Simulation summary

Ni6ZnCd [P-6m2] by r2SCAN meta-GGA => density of electronic states g(E) within roughly 0.2 eV on either side of the Fermi level 0.840 states/eV per atom, spin polarisation near the Fermi level -62.71 %, largest single-site spin moment (m_max) 0.532 μ_B
TiMn2S6 [P-3m1] by DFT-LDA => density of electronic states g(E) within roughly 0.2 eV on either side of the Fermi level 0.441 states/eV per atom, spin polarisation near the Fermi level -25.88 %, largest single-site spin moment (m_max) 2.658 μ_B, spin-orbit-induced magnetic anisotropy energy (positive for an easy axis) -0.023 meV per atom, volumetric magnetocrystalline anisotropy Kmc (positive for easy axis, negative for easy plane) -0.212 MJ/m³, local orbital moment on the most magnetic species 0.004 μ_B
TiCo5 [F-43m] by DFT-LDA => density of electronic states g(E) within roughly 0.2 eV on either side of the Fermi level 1.430 states/eV per atom, spin polarisation near the Fermi level -60.22 %, largest single-site spin moment (m_max) 1.593 μ_B
PdAg2Se [Cmcm, orthorhombic], -2.25% (001) biaxial strain, out-of-plane dimension fixed by HSE06 hybrid DFT => density of electronic states g(E) within roughly 0.2 eV on either side of the Fermi level 0.096 states/eV per atom
LuFeGe2 [Cmcm, orthorhombic], in the unit cell of YFeGe2 by DFT (PBEsol) => density of electronic states g(E) within roughly 0.2 eV on either side of the Fermi level 0.850 states/eV per atom
FeRh3Ni3 [I4mm, tetragonal] by DFT (PBEsol) => density of electronic states g(E) within roughly 0.2 eV on either side of the Fermi level 1.542 states/eV per atom, spin polarisation near the Fermi level -13.02 %, largest single-site spin moment (m_max) 2.559 μ_B
Rh3IrAl4 [P4/mmm, tetragonal], at 10 GPa by r2SCAN meta-GGA => density of electronic states g(E) within roughly 0.2 eV on either side of the Fermi level 0.239 states/eV per atom
Pt7Cu [Fm-3m, cubic], (001) biaxial strain, ε = +3% by r2SCAN meta-GGA => density of electronic states g(E) within roughly 0.2 eV on either side of the Fermi level 1.260 states/eV per atom, average of the two in-plane principal stresses (tension taken as positive) 6.545 GPa
RuCu2 [P-3m1], on the lattice of NiCu2 by WC => density of electronic states g(E) within roughly 0.2 eV on either side of the Fermi level 0.748 states/eV per atom, mean Fermi velocity ⟨vF⟩ 4.814 10⁵ m/s
La2Ir4GeSi3 [P-4m2, tetragonal], (001) biaxial strain, ε = -2.4% by N12 (remark: doubtful) => density of electronic states g(E) within roughly 0.2 eV on either side of the Fermi level 0.614 states/eV per atom
Co2PtNi [Amm2, orthorhombic], (100) biaxial strain, ε = -1.5% by SOGGA (remark: doubtful: the average over energy may be far from the value at the Fermi level itself, and can even change the other way) => density of electronic states g(E) within roughly 0.2 eV on either side of the Fermi level 1.000 states/eV per atom, spin polarisation near the Fermi level -66.71 %
AgCu5 [P-3m1, trigonal] by LAK => density of electronic states g(E) within roughly 0.2 eV on either side of the Fermi level 0.278 states/eV per atom